DFT results

Task: estimate the DFT-r2SCAN result for Lu₂Pd₂Pb (P4/mbm).
Answer: ρ × λ (worst axis) 18.3 ×10⁻¹⁶ Ω m²

Task: estimate the DFT-r2SCAN result for Tm2Au2In (P4/mbm).
Answer: ρ × λ (worst axis) 28.8 ×10⁻¹⁶ Ω m²

Task: estimate the r2SCAN+rVV10 result for In₂Nb₃Se₄S₂ (P-6m2).
Answer: ρ × λ (worst axis) 115 ×10⁻¹⁶ Ω m²

Task: estimate the DFT-r2SCAN result for PtGe₁₃Si₁₇P (P1).
Answer: ρ × λ (worst axis) 279 ×10⁻¹⁶ Ω m²